Formula & Functional & Remark & 0 K thermochemical threshold energy [eV] \\
\hline
dissociative ionization of gaseous SnH$_2$Cl$_2$ into SnH$_2$Cl + Cl⁺ + 2 e⁻ by electron impact & B2GP-PLYP-D3(BJ)//ωB97X-D3(BJ) & not checked against measurements & 16.74 \\